Formula  Theory  Remark  Log10 of the forward rate constant in s⁻¹ (200 °C)  Log10 of the forward rate constant in s⁻¹ (300 °C)  Log10 of the forward rate constant in s⁻¹ (400 °C)  Log10 of the backward rate constant in s⁻¹ (300 °C, per site at unit coverages)
the reaction MoOBr3* → MoBr3* + O* on Si-terminated Mo5Si3(110)  harmonic transition-state theory on r2SCAN+rVV10//rev-vdW-DF2  the same calculation in rev-vdW-DF2 missed its lab check on barriers  10.3  10.8  11.1  -1.1